Simulation summary

[HISS] α-quartz SiO₂, Ge(Si) center, overall spin moment 0 μB when the defect charge is 0, 1 μB when it is -1 (remark: the same atoms are lower as another defect; one vibration describes it poorly; such values missed their lab check): HR factor, q = 0, starting at the q = -1 geometry = 98, effective mode energy in charge state 0, one-dimensional 0/-1 configuration coordinate = 28 meV, effective mode energy in charge state -1, one-dimensional 0/-1 configuration coordinate = 33 meV, emission linewidth at 0 K for hole capture by the -1 charge state = 0.75 eV
[r²SCAN] monoclinic HfO₂ (space group P2₁/c), Br(O) center, O site in a shell of 3 Hf, mean radius 2.08 Å, charge states +2 and +1 with net moments of 1 μB and 0 μB respectively (remark: it has rearranged away from the named sites; one charge is never the lowest (negative U); the host also self-traps holes; such energies were too low in their lab check): vertical photoionization energy for hole emission from charge state +2 = 1.20 eV
[r²SCAN] amorphous InGaZnO₄, In atom (bonded to 6 O; to 5 O without the defect; 3.73 Å from the defect) at interstitial H (charge +1; as a hydroxyl; nearest metals Ga at 2.4 Å, Zn at 2.4 Å, Zn at 2.5 Å, Zn at 2.8 Å and Ga at 2.9 Å) (remark: such values missed their lab check, which had only other elements; a learned potential made the glass): ¹¹⁵In quadrupolar coupling constant C_Q = 316 MHz, η (EFG) = 0.68
[HSE06 ΔSCF on r2SCAN+rVV10 geometries] Si(100)-(2×1), with one H on each dimer atom, surface Si atom (bonded to 3 Si, and to Ru of the adsorbate; 1.4 Å below the adsorbate-free surface's top heavy atom) beside reacted RuO4 (split into O2Ru (on Si) and 2 × O (on Si)), coverage 0.85 per nm² (remark: its lab check passed, but had no case like this; other products may be lower): EB(Si 2p3/2) (adsorbate-free surface E_vac = 0, calibrated to one experimental line) = 103.43 eV, Si 2p3/2 CLS relative to the substrate component = -0.48 eV
[rev-vdW-DF2] CHOH on Cp-precovered Ru(0001) (1.9 Cp/nm²), A = 1.59 nm² (remark: an adsorbed state may be short-lived): net charge of the adsorbed species by Bader analysis = -0.48 e, work-function difference between the surface with and without the adsorbate = -0.08 eV, top harmonic vibrational frequency of the adsorbed species = 3479 1/cm
[r2SCAN+rVV10] Et2Zn on a clean Pd(111) surface, coverage 0.95 per nm², reacted: split into ZnC2H5 (on Pd) and C2H5 (on Pd), 1 Zn-C bond opened: min. d(Zn–Pd), adsorbate Zn to surface Pd = 2.48 angstrom, min. d(C–Pd), adsorbate C to surface Pd = 2.04 angstrom
[PBEsol on HSE06 geometries] sapphire (Al₂O₃), (V(Al)–Hᵢ) defect complex, charge 0, spin 1, about C1 symmetry, nucleus: Al with 6 O at 1.82 to 1.99 Å, 4.91 Å from the atom with the most spin (remark: the ground state is unsure): quadrupole coupling constant CQ(²⁷Al) = 3.27 MHz, integrated spin magnetization in the atom's Voronoi volume = -0.003 electrons
[ωB97M-V//PBE0-D3(BJ)] gas-phase reaction GaCl2(NEtMe) → GaCl2 + NEtMe (remark: not checked against measurements): bond-breaking enthalpy at 298 K = 304.5 kJ mol⁻¹, Gibbs energy change on reaction at 298 K and 1 bar = 249 kJ mol⁻¹, Gibbs energy change on reaction at 500 K and 1 bar = 210 kJ mol⁻¹, Gibbs energy change on reaction at 700 K and 1 bar = 172 kJ mol⁻¹